Relaxed structures from a DFT study of these cases, among others:
- the reaction O(surface) + 2 HBr(g) → 2 Br(surface) + H2O(g) on initially bare monoclinic ZrO2(-111), after replacing 0.8 O per nm² by 2 Br each
- the reaction O(surface) + Br2(g) → 2 Br(surface) + 1/2 O2(g) on initially bare monoclinic ZrO2(-111), after replacing 0.8 O per nm² by 2 Br each
- the reaction O(surface) + 2 HBr(g) → 2 Br(surface) + H2O(g) on initially bare monoclinic ZrO2(-111), after replacing 1.5 O per nm² by 2 Br each
- the reaction O(surface) + Br2(g) → 2 Br(surface) + 1/2 O2(g) on initially bare monoclinic ZrO2(-111), after replacing 1.5 O per nm² by 2 Br each
- the removal of one surface atom as ZrBr4(g) on initially bare monoclinic ZrO2(-111), after replacing 1.5 O per nm² by 2 Br each
- the reaction O(surface) + 2 HBr(g) → 2 Br(surface) + H2O(g) on initially bare monoclinic ZrO2(-111), after replacing 3.0 O per nm² by 2 Br each
- the reaction O(surface) + Br2(g) → 2 Br(surface) + 1/2 O2(g) on initially bare monoclinic ZrO2(-111), after replacing 3.0 O per nm² by 2 Br each
- the removal of one surface atom as ZrBr4(g) on initially bare monoclinic ZrO2(-111), after replacing 3.0 O per nm² by 2 Br each

They can include metastable forms and reference structures, such as a clean host or a free molecule. Learned potentials proposed many of the starting structures, and made any amorphous part.

The surface at one coverage (Br2O71Zr36), relaxed in r2SCAN+rVV10 with the first 36 atoms held:
109
Lattice="11.9703 0 0 -4.9808 11.1149 0 0 0 28" pbc="T T F"
O 8.003 3.232 2
O 2.352 6.937 2
O -3.298 10.642 2
O 10.682 0.442 2.446
O 5.031 4.147 2.446
O -0.619 7.852 2.446
O 4.436 0.532 2.537
O -1.214 4.237 2.537
O 5.106 7.942 2.537
O 8.232 0.659 2.926
Zr 9.528 2.347 2.899
O 2.582 4.364 2.926
Zr 3.877 6.052 2.899
O -3.069 8.069 2.926
Zr -1.773 9.757 2.899
O 1.8 2.027 3.142
O 8.12 5.732 3.142
O 2.47 9.437 3.142
Zr 3.832 2.599 3.155
Zr -1.819 6.304 3.155
Zr 4.501 10.009 3.155
Zr 6.307 0.128 3.431
Zr 0.589 0.353 3.428
Zr 0.657 3.833 3.431
Zr 6.909 4.058 3.428
Zr 6.976 7.538 3.431
Zr 1.258 7.763 3.428
O 5.876 2.143 3.948
O 0.226 5.848 3.948
O 6.546 9.553 3.948
O -0.562 2.257 4.149
O 5.758 5.962 4.149
O 0.108 9.667 4.149
O 8.593 3.098 4.498
O 2.943 6.803 4.498
O -2.708 10.508 4.498
O 3.773 2.941 5.137
O -1.876 6.679 5.139
O 4.445 10.379 5.128
O 6.688 0.21 5.518
O 1.045 3.925 5.507
O 7.368 7.62 5.514
O 0.235 0.304 5.736
O 6.57 4.015 5.734
O 0.915 7.73 5.739
Zr 5.544 2.072 6.047
Zr -0.116 5.784 6.043
Zr 6.223 9.476 6.056
O -1.403 4.182 6.172
O 4.925 7.874 6.17
O 4.261 0.47 6.263
Zr -0.266 2.297 6.297
Zr 6.047 5.998 6.287
Zr 0.376 9.72 6.338
Zr 8.625 3.623 6.516
Zr 2.977 7.297 6.478
Zr -2.708 11.012 6.52
O 9.758 1.725 6.636
O 4.087 5.431 6.587
O -1.554 9.143 6.613
Zr 8.463 0.145 6.733
Zr 2.791 3.832 6.751
Zr -2.86 7.557 6.781
O 1.785 1.892 7.059
O 8.108 5.604 7.077
O 2.447 9.295 7.075
O 7.305 1.987 7.287
O 1.651 5.7 7.286
O -3.993 9.397 7.292
O 4.585 2.984 7.645
O 5.162 10.28 7.636
O -1.084 6.651 7.66
O -0.213 2.92 8.287
O 6.074 6.509 8.309
O 0.462 10.18 8.446
O 3.287 7.365 8.614
O 8.904 3.645 8.651
O -2.359 11.067 8.666
O 8.114 0.039 8.848
O 2.467 3.777 8.839
O -3.209 7.479 8.88
O 0.141 0.223 9.247
Zr 2.24 9.159 9.224
Zr 1.402 1.852 9.392
Zr 7.677 2.054 9.369
Zr 7.783 5.552 9.374
Zr 2.051 5.771 9.367
Zr -3.597 9.499 9.477
Zr 4.537 3.342 9.617
Zr -1.1 7.017 9.633
Zr 5.198 10.746 9.605
O 6.567 3.862 9.689
O 0.967 7.607 9.664
O 5.748 1.489 9.83
Zr -1.192 3.583 9.89
O 0.158 5.253 9.921
Zr 5.177 7.269 9.92
O 6.447 8.997 9.914
Zr -0.685 11.04 9.913
O -1.542 8.992 10.048
O 9.562 1.661 10.231
O 3.929 5.397 10.244
O 3.341 1.838 10.276
O -2.318 5.457 10.34
O 3.997 9.137 10.315
O 0.29 2.636 10.8
O 6.691 6.388 10.806
Br 1.173 10.103 11.692
Br -3.111 10.755 11.857

The surface at one coverage (Br4O70Zr36), relaxed in r2SCAN+rVV10 with the first 36 atoms held:
110
Lattice="11.9703 0 0 -4.9808 11.1149 0 0 0 28" pbc="T T F"
O 8.003 3.232 2
O 2.352 6.937 2
O -3.298 10.642 2
O 10.682 0.442 2.446
O 5.031 4.147 2.446
O -0.619 7.852 2.446
O 4.436 0.532 2.537
O -1.214 4.237 2.537
O 5.106 7.942 2.537
O 8.232 0.659 2.926
Zr 9.528 2.347 2.899
O 2.582 4.364 2.926
Zr 3.877 6.052 2.899
O -3.069 8.069 2.926
Zr -1.773 9.757 2.899
O 1.8 2.027 3.142
O 8.12 5.732 3.142
O 2.47 9.437 3.142
Zr 3.832 2.599 3.155
Zr -1.819 6.304 3.155
Zr 4.501 10.009 3.155
Zr 6.307 0.128 3.431
Zr 0.589 0.353 3.428
Zr 0.657 3.833 3.431
Zr 6.909 4.058 3.428
Zr 6.976 7.538 3.431
Zr 1.258 7.763 3.428
O 5.876 2.143 3.948
O 0.226 5.848 3.948
O 6.546 9.553 3.948
O -0.562 2.257 4.149
O 5.758 5.962 4.149
O 0.108 9.667 4.149
O 8.593 3.098 4.498
O 2.943 6.803 4.498
O -2.708 10.508 4.498
O 3.771 2.949 5.125
O -1.88 6.662 5.135
O 4.443 10.39 5.132
O 6.693 0.203 5.52
O 1.038 3.916 5.513
O 7.37 7.627 5.51
O 0.241 0.318 5.737
O 6.558 4.011 5.735
O 0.923 7.737 5.735
Zr -0.114 5.786 6.036
Zr 6.219 9.485 6.05
Zr 5.558 2.065 6.055
O 4.261 0.457 6.232
O -1.391 4.175 6.242
O 4.924 7.881 6.152
Zr -0.287 2.314 6.334
Zr 6.062 6.004 6.295
Zr 0.382 9.723 6.337
Zr 8.596 3.609 6.522
Zr 2.983 7.311 6.477
Zr -2.696 10.985 6.488
O 9.758 1.732 6.622
O 4.106 5.432 6.614
O -1.555 9.143 6.596
Zr 2.809 3.853 6.72
Zr 8.453 0.163 6.762
Zr -2.871 7.555 6.781
O 1.777 1.881 7.075
O 8.114 5.599 7.062
O 2.46 9.3 7.082
O 7.313 1.986 7.286
O 1.658 5.708 7.272
O -3.989 9.41 7.292
O 4.506 2.901 7.613
O -1.069 6.685 7.626
O 5.186 10.307 7.637
O 6.11 6.612 8.287
O -0.199 2.833 8.424
O 0.479 10.2 8.443
O 3.292 7.363 8.609
O -2.336 11.087 8.641
O 8.938 3.649 8.659
O 2.466 3.765 8.816
O 8.093 0.048 8.877
O -3.215 7.48 8.864
Zr 1.529 1.772 9.219
Zr 2.255 9.164 9.23
O 6.48 3.91 9.253
O 0.229 0.217 9.36
Zr 7.752 5.551 9.389
Zr 2.045 5.757 9.356
Zr 7.693 2.073 9.478
Zr -3.568 9.482 9.491
Zr 4.542 3.365 9.573
Zr -1.066 7.032 9.588
Zr 5.232 10.734 9.599
O 0.992 7.588 9.685
O 0.145 5.197 9.845
O 5.758 1.536 9.878
Zr -1.356 3.639 9.907
Zr 5.171 7.285 9.902
O 6.488 8.976 9.945
Zr -0.65 11.045 9.932
O 9.757 1.583 10.023
O -1.495 8.999 9.954
O 3.335 1.812 10.245
O 3.929 5.381 10.211
O -2.289 5.527 10.261
O 4.013 9.133 10.309
O 6.638 6.333 10.803
Br 0.454 2.673 11.667
Br 1.195 10.097 11.688
Br 8.183 3.326 11.851
Br -2.906 10.579 11.915

The surface at one coverage (Br8O68Zr36), relaxed in r2SCAN+rVV10 with the first 36 atoms held:
112
Lattice="11.9703 0 0 -4.9808 11.1149 0 0 0 28" pbc="T T F"
O 8.003 3.232 2
O 2.352 6.937 2
O -3.298 10.642 2
O 10.682 0.442 2.446
O 5.031 4.147 2.446
O -0.619 7.852 2.446
O 4.436 0.532 2.537
O -1.214 4.237 2.537
O 5.106 7.942 2.537
O 8.232 0.659 2.926
Zr 9.528 2.347 2.899
O 2.582 4.364 2.926
Zr 3.877 6.052 2.899
O -3.069 8.069 2.926
Zr -1.773 9.757 2.899
O 1.8 2.027 3.142
O 8.12 5.732 3.142
O 2.47 9.437 3.142
Zr 3.832 2.599 3.155
Zr -1.819 6.304 3.155
Zr 4.501 10.009 3.155
Zr 6.307 0.128 3.431
Zr 0.589 0.353 3.428
Zr 0.657 3.833 3.431
Zr 6.909 4.058 3.428
Zr 6.976 7.538 3.431
Zr 1.258 7.763 3.428
O 5.876 2.143 3.948
O 0.226 5.848 3.948
O 6.546 9.553 3.948
O -0.562 2.257 4.149
O 5.758 5.962 4.149
O 0.108 9.667 4.149
O 8.593 3.098 4.498
O 2.943 6.803 4.498
O -2.708 10.508 4.498
O 3.761 2.946 5.14
O -1.876 6.654 5.129
O 4.418 10.367 5.117
O 6.673 0.207 5.516
O 1.061 3.897 5.528
O 7.357 7.599 5.513
O 0.253 0.323 5.734
O 6.578 4.037 5.742
O 0.917 7.719 5.73
Zr -0.081 5.752 6.037
Zr 5.522 2.095 6.087
Zr 6.194 9.491 6.059
O -1.381 4.167 6.208
O 4.263 0.447 6.303
Zr -0.273 2.305 6.327
Zr 6.046 6.017 6.326
O 4.924 7.877 6.25
Zr 0.399 9.715 6.3
Zr 8.617 3.59 6.472
Zr 2.952 7.284 6.473
Zr -2.69 10.947 6.506
O 9.751 1.753 6.564
O 4.092 5.45 6.564
O -1.534 9.114 6.558
Zr 8.445 0.181 6.741
Zr -2.844 7.567 6.746
Zr 2.845 3.854 6.805
O 1.822 1.843 7.102
O 8.147 5.606 7.093
O 2.434 9.303 7.075
O -3.988 9.383 7.229
O 7.325 2.011 7.278
O 1.665 5.699 7.306
O 4.53 2.947 7.644
O -1.098 6.603 7.608
O 5.153 10.404 7.57
O -0.205 2.841 8.401
O 6.133 6.422 8.391
O 0.404 10.108 8.442
O 8.941 3.656 8.621
O 3.237 7.393 8.616
O -2.345 10.854 8.731
O 8.049 0.047 8.854
O 2.417 3.743 8.916
O -3.058 7.581 8.886
O 0.19 0.203 9.157
Zr 1.515 1.748 9.177
Zr 7.819 5.443 9.212
Zr 2.207 9.171 9.217
O 6.28 8.799 9.288
O 6.562 3.898 9.443
Zr 7.727 2.081 9.465
Zr 2.061 5.76 9.483
O 0.859 7.621 9.488
Zr -3.866 9.456 9.466
Zr -1.045 6.887 9.561
Zr 5.183 10.74 9.589
O 5.769 1.51 9.692
Zr 4.542 3.371 9.788
O 0.107 5.186 9.848
O 4.122 5.36 9.79
Zr 4.448 0.048 9.863
O 9.779 1.588 9.878
Zr -1.35 3.578 9.933
Zr 4.942 7.313 9.867
O 3.279 1.677 10.194
O -2.321 5.448 10.231
O 3.996 9.175 10.249
Br -1.8 8.994 11.34
Br 0.527 2.632 11.618
Br 6.856 6.511 11.576
Br 1.336 10.304 11.628
Br 8.466 3.136 11.896
Br 2.73 6.816 11.895
Br 6.825 10.206 11.898
Br 4.729 3.391 12.364

The surface at one coverage (Br14O65Zr36), relaxed in r2SCAN+rVV10 with the first 36 atoms held:
115
Lattice="11.9703 0 0 -4.9808 11.1149 0 0 0 28" pbc="T T F"
O 8.003 3.232 2
O 2.352 6.937 2
O -3.298 10.642 2
O 10.682 0.442 2.446
O 5.031 4.147 2.446
O -0.619 7.852 2.446
O 4.436 0.532 2.537
O -1.214 4.237 2.537
O 5.106 7.942 2.537
O 8.232 0.659 2.926
Zr 9.528 2.347 2.899
O 2.582 4.364 2.926
Zr 3.877 6.052 2.899
O -3.069 8.069 2.926
Zr -1.773 9.757 2.899
O 1.8 2.027 3.142
O 8.12 5.732 3.142
O 2.47 9.437 3.142
Zr 3.832 2.599 3.155
Zr -1.819 6.304 3.155
Zr 4.501 10.009 3.155
Zr 6.307 0.128 3.431
Zr 0.589 0.353 3.428
Zr 0.657 3.833 3.431
Zr 6.909 4.058 3.428
Zr 6.976 7.538 3.431
Zr 1.258 7.763 3.428
O 5.876 2.143 3.948
O 0.226 5.848 3.948
O 6.546 9.553 3.948
O -0.562 2.257 4.149
O 5.758 5.962 4.149
O 0.108 9.667 4.149
O 8.593 3.098 4.498
O 2.943 6.803 4.498
O -2.708 10.508 4.498
O -1.885 6.712 5.126
O 4.417 10.281 5.129
O 3.821 2.991 5.189
O 6.699 0.171 5.478
O 1.009 3.954 5.521
O 7.338 7.576 5.509
O 0.253 0.331 5.737
O 6.573 4.001 5.747
O 0.91 7.743 5.685
Zr 5.588 2.007 6.002
Zr -0.172 5.816 6.074
Zr 6.263 9.473 6.072
O 4.25 0.493 6.151
O -1.428 4.174 6.225
Zr 0.386 9.682 6.244
Zr -0.298 2.314 6.304
Zr 6.038 5.998 6.319
O 4.948 7.872 6.368
O 9.734 1.733 6.54
Zr 8.598 3.567 6.502
Zr 2.946 7.323 6.517
Zr -2.713 11.008 6.529
O 4.083 5.447 6.58
Zr 8.504 0.094 6.73
Zr 2.716 3.946 6.742
O -1.512 9.162 6.65
Zr -2.849 7.586 6.795
O 1.827 1.96 6.989
O 8.104 5.617 7.085
O 7.344 1.858 7.238
O 1.633 5.782 7.238
O 2.364 9.284 7.156
O -3.97 9.368 7.206
O 5.316 10.456 7.607
O -1.186 6.592 7.657
O -0.297 2.734 8.354
Br 4.927 3.034 8.405
O 6.074 6.309 8.487
O 2.283 0.019 8.624
O 8.595 3.625 8.643
O 3.318 7.297 8.719
O 2.24 3.887 8.763
Br 0.17 10.729 8.836
O 3.211 11.058 8.796
O -3.177 7.491 8.908
Zr 1.525 1.933 9.148
O 0.755 7.676 9.084
Zr 7.922 5.53 9.234
Zr 7.727 1.854 9.411
Zr 1.894 5.822 9.447
O 6.463 8.983 9.547
Zr 2.195 9.14 9.455
Zr -3.558 9.62 9.723
Zr 5.23 10.757 9.657
Zr -1.136 7.04 9.752
O 0.188 0.356 9.919
O 9.648 1.682 9.945
Zr 5.14 7.458 9.851
O 0.094 5.266 9.961
Zr -1.224 3.542 10.084
O -2.309 5.353 10.174
O 4.082 9.155 10.225
O -1.833 8.786 10.622
O 0.502 2.683 10.811
Br 3.999 5.269 11.077
Br 3.202 1.633 11.248
Br 6.981 3.668 11.182
Br 7.012 0.229 11.475
Br 7.104 6.923 11.63
Br 1.856 7.738 11.744
O -3.567 10.248 11.742
Zr 0.51 1.064 12.087
Br 5.421 10.622 12.502
Br 10.354 3.032 12.706
Br -1.262 6.651 12.719
Zr -2.227 9.083 12.725
Br -0.42 10.35 13.842
Br 1.323 1.409 14.42
Br -3.76 8.552 14.646

The surface at one coverage (Br18O63Zr36), relaxed in r2SCAN+rVV10 with the first 36 atoms held:
117
Lattice="11.9703 0 0 -4.9808 11.1149 0 0 0 28" pbc="T T F"
O 8.003 3.232 2
O 2.352 6.937 2
O -3.298 10.642 2
O 10.682 0.442 2.446
O 5.031 4.147 2.446
O -0.619 7.852 2.446
O 4.436 0.532 2.537
O -1.214 4.237 2.537
O 5.106 7.942 2.537
O 8.232 0.659 2.926
Zr 9.528 2.347 2.899
O 2.582 4.364 2.926
Zr 3.877 6.052 2.899
O -3.069 8.069 2.926
Zr -1.773 9.757 2.899
O 1.8 2.027 3.142
O 8.12 5.732 3.142
O 2.47 9.437 3.142
Zr 3.832 2.599 3.155
Zr -1.819 6.304 3.155
Zr 4.501 10.009 3.155
Zr 6.307 0.128 3.431
Zr 0.589 0.353 3.428
Zr 0.657 3.833 3.431
Zr 6.909 4.058 3.428
Zr 6.976 7.538 3.431
Zr 1.258 7.763 3.428
O 5.876 2.143 3.948
O 0.226 5.848 3.948
O 6.546 9.553 3.948
O -0.562 2.257 4.149
O 5.758 5.962 4.149
O 0.108 9.667 4.149
O 8.593 3.098 4.498
O 2.943 6.803 4.498
O -2.708 10.508 4.498
O -1.902 6.68 5.13
O 3.79 2.97 5.174
O 4.408 10.305 5.168
O 6.69 0.136 5.493
O 1.034 3.93 5.505
O 7.334 7.604 5.524
O 0.261 0.318 5.713
O 6.54 4.019 5.719
O 0.916 7.746 5.689
Zr 5.615 2.001 6.012
Zr -0.17 5.789 6.043
O 4.232 0.472 6.116
Zr 6.199 9.514 6.079
O -1.372 4.154 6.233
Zr 0.379 9.696 6.226
Zr -0.31 2.3 6.29
Zr 6.041 5.982 6.31
O 4.95 7.865 6.404
O 9.768 1.722 6.532
Zr 8.581 3.529 6.505
Zr 2.964 7.292 6.493
Zr -2.692 11.002 6.498
O 4.071 5.426 6.551
O -1.54 9.154 6.631
Zr 2.743 3.9 6.736
Zr -2.874 7.572 6.784
Zr 8.468 0.182 6.897
O 1.748 1.92 7.024
O 7.364 1.955 7.075
O 8.069 5.589 7.082
O 1.619 5.759 7.219
O 2.383 9.26 7.164
O -3.978 9.397 7.285
O -1.145 6.66 7.634
O 5.361 10.494 7.662
Br 4.753 2.917 8.351
O -0.354 2.546 8.524
O 6.04 6.19 8.499
O 2.421 0.038 8.641
O 9.067 3.747 8.561
O 3.298 7.201 8.674
O 2.153 3.812 8.763
Br 0.308 10.778 8.78
O -3.223 7.479 8.885
O 3.315 11.061 8.935
Zr 1.438 1.781 9.117
Zr 7.873 5.375 9.242
Zr 2.295 9.123 9.287
Zr 1.772 5.71 9.355
O 0.834 7.608 9.422
Zr -3.584 9.561 9.512
O 6.416 8.912 9.609
O -0.087 5.117 9.722
Zr -1.2 7.016 9.672
Zr 5.211 10.731 9.728
O 0.243 0.214 9.79
Zr 5.121 7.371 9.838
Zr -1.536 3.577 9.98
O 4.037 9.051 10.242
O -2.43 5.499 10.327
O -1.687 8.944 10.364
Br 7.076 3.321 10.714
O 10.074 1.588 10.825
Br 3.351 5.947 11.487
Br 1.199 2.915 11.585
Br 6.833 6.571 11.661
Br 1.594 9.86 11.874
Br 4.016 1.103 12.132
Zr -1.037 9.509 12.247
Br -3.648 9.789 12.35
Br -0.394 6.973 12.374
Br 5.082 10.046 12.689
Zr 9.978 1.496 12.833
Br 10.106 4.07 12.827
Br 4.851 3.917 14.008
Br 7.818 1.489 14.06
Zr 2.68 2.718 14.108
Br 0.032 1.332 14.514
Br 1.393 4.742 14.756
Br -1.01 9.448 14.762
Br 3.101 1.549 16.23

The surface at one coverage (Br18O63Zr36), relaxed in r2SCAN+rVV10 with the first 36 atoms held:
117
Lattice="11.9703 0 0 -4.9808 11.1149 0 0 0 28" pbc="T T F"
O 8.003 3.232 2
O 2.352 6.937 2
O -3.298 10.642 2
O 10.682 0.442 2.446
O 5.031 4.147 2.446
O -0.619 7.852 2.446
O 4.436 0.532 2.537
O -1.214 4.237 2.537
O 5.106 7.942 2.537
O 8.232 0.659 2.926
Zr 9.528 2.347 2.899
O 2.582 4.364 2.926
Zr 3.877 6.052 2.899
O -3.069 8.069 2.926
Zr -1.773 9.757 2.899
O 1.8 2.027 3.142
O 8.12 5.732 3.142
O 2.47 9.437 3.142
Zr 3.832 2.599 3.155
Zr -1.819 6.304 3.155
Zr 4.501 10.009 3.155
Zr 6.307 0.128 3.431
Zr 0.589 0.353 3.428
Zr 0.657 3.833 3.431
Zr 6.909 4.058 3.428
Zr 6.976 7.538 3.431
Zr 1.258 7.763 3.428
O 5.876 2.143 3.948
O 0.226 5.848 3.948
O 6.546 9.553 3.948
O -0.562 2.257 4.149
O 5.758 5.962 4.149
O 0.108 9.667 4.149
O 8.593 3.098 4.498
O 2.943 6.803 4.498
O -2.708 10.508 4.498
O 3.781 2.984 5.119
O 4.437 10.45 5.079
O -1.883 6.646 5.15
O 6.661 0.22 5.53
O 1.043 3.924 5.506
O 7.401 7.56 5.515
O 6.583 4.045 5.699
O 0.912 7.737 5.731
O 0.263 0.332 5.768
Zr -0.084 5.787 6.049
O 4.917 7.837 6.015
Zr 5.558 2.07 6.07
Zr 6.147 9.499 6.094
Zr 6.049 6.006 6.222
O 4.237 0.47 6.315
Zr -0.269 2.332 6.316
O -1.392 4.198 6.26
Zr 0.402 9.733 6.324
Zr 8.617 3.579 6.514
Zr 2.977 7.37 6.483
Zr -2.711 10.966 6.484
O -1.582 9.139 6.585
O 9.802 1.768 6.653
Zr 2.855 3.91 6.727
O 4.139 5.503 6.676
Zr 8.516 0.138 6.807
Zr -2.832 7.536 6.753
O 2.43 9.351 7.031
O 1.82 1.924 7.074
O 7.344 2.059 7.249
O 8.056 5.569 7.198
O 1.656 5.694 7.265
O -3.991 9.351 7.305
O 5.024 10.141 7.515
O 4.536 3.019 7.57
O -1.023 6.7 7.675
O -0.131 2.993 8.424
O 0.389 10.004 8.436
O 3.097 7.431 8.568
O -2.526 11.044 8.709
O 8.995 3.541 8.797
O 7.963 0.129 8.878
O 2.583 3.871 8.877
Br 5.965 7.191 8.878
O -3.096 7.426 8.899
O 5.596 1.414 9.248
Zr 1.599 1.902 9.156
Zr 2.303 9.244 9.238
O 6.507 3.978 9.272
Zr 7.937 5.414 9.373
Zr 2.001 5.917 9.375
Zr -3.547 9.345 9.429
Br 11.544 0.205 9.469
Zr 7.501 1.999 9.473
Zr 4.582 3.256 9.631
Zr -1.039 7.108 9.659
O 0.933 7.673 9.786
O 0.16 5.31 9.883
Zr -0.651 11.007 9.867
Zr -1.179 3.745 9.97
O -1.658 9.1 10.127
O 3.33 1.738 10.169
O -2.212 5.492 10.271
Br 4.095 9.044 11.084
Br 3.742 5.346 11.292
Br 9.325 1.924 11.436
Br 0.788 2.747 11.564
Br 1.108 10.193 11.603
Br 7.396 9.163 11.815
Br 5.959 2.587 11.914
Br 7.311 5.755 11.983
Br 3.132 0.322 12.779
Br -1.654 7.815 13.26
Br -1.309 4.386 13.432
Zr -3.256 9.87 14.241
Zr 8.839 5.767 14.513
Br -0.154 0.356 14.613
Br 7.129 7.82 15.035
Br 7.203 4.028 15.194
Br -1.973 10.064 16.338
Br -1.959 6.102 16.668
